* amorphous SiO$_2$ surface bearing 4.1 OH groups per nm², tetrakis(dimethylamido)hafnium adsorbed on a full inhibitor layer of CF3COOH (bound by CF3COOH + OH* → C2O2F3* + H2O; 3.4 per nm²), 1.45 nm² cell: HSE06-D3(BJ)//r2SCAN+rVV10 (remark: not checked against measurements; one patch of a glass that a learned potential made; the slab has a lower form) ΔE$_{ads}$ for the molecularly adsorbed state (negative = stable) -0.36 eV